First-principles data

compound & system & functional & remark & result \\
\hline
interstitial F in a-InGaZnO₄ cooled at a rate of 3 K ps⁻¹ & Fermi level at the conduction band edge, relative to ½F₂ & r2SCAN & a learned potential made the glass; not checked against measurements & standard deviation over sites of the formation energy (charge -1) 0.21 eV \\
V_O filled by two H in amorphous In-Ga-Zn-O, In:Ga:Zn = 1:1:2 & EF at the CBM, chemical potentials referenced to ½O₂ and ½H₂ & HSE06 (relaxed in HSE06) & a learned potential made the glass; not checked against measurements & standard deviation over sites of the formation energy (charge +2) 0.22 eV; standard deviation over sites of the formation energy (charge 0) 0.29 eV \\
interstitial H in amorphous In-Zn-O with an In/Zn atomic ratio of 1/5 & Fermi level at the conduction band edge, relative to ½H₂ & HSE06 & a learned potential made the glass; not checked against measurements & standard deviation over sites of the formation energy (charge +1) 0.20 eV; standard deviation over sites of the formation energy (charge -1, counting only the hydride at -1) 0.37 eV \\
interstitial H in amorphous In-Ga-O with an In/Ga atomic ratio of 3/1 & Fermi level at the conduction band edge, relative to ½H₂ & HSE06 & a learned potential made the glass; not checked against measurements; some of its traps are shallow in r2SCAN, and may ionise in a larger cell & standard deviation over sites of the formation energy (charge -1) 0.49 eV; standard deviation over sites of the formation energy (charge -1, counting only the hydride at -1) 0.34 eV \\
interstitial H in amorphous In-Ga-Zn oxide (In:Ga:Zn = 5:1:3) & Fermi level at the conduction band minimum, against ½H2 & HSE06 (relaxed in HSE06) & a learned potential made the glass; not checked against measurements & standard deviation over sites of the formation energy (charge +1) 0.26 eV; standard deviation over sites of the formation energy (charge -1, counting only the hydride at -1) 0.21 eV \\
N_O in amorphous In-Ga oxide (In:Ga = 1:1) & EF at the CBM, chemical potentials referenced to ½N₂ and ½O₂ & HISS & a learned potential made the glass; not checked against measurements, and a related check on crystals missed & standard deviation over sites of the formation energy (charge +1) 0.67 eV; standard deviation over sites of the formation energy (charge -1) 0.37 eV \\
fluorine incorporated in place of oxygen in an amorphous oxide of In, Ga and Zn in the atomic ratio 3:2:1 & EF at the CBM, chemical potentials referenced to ½F₂ and ½O₂ & HSE06 & a learned potential made the glass; not checked against measurements & standard deviation over sites of the formation energy (charge +1) 0.28 eV \\
interstitial Cl in amorphous In-Ga-Zn oxide (In:Ga:Zn = 4:1:1) & Fermi level at the conduction band minimum, against ½Cl2 & HISS & a learned potential made the glass; not checked against measurements & standard deviation over sites of the formation energy (charge -1) 0.52 eV \\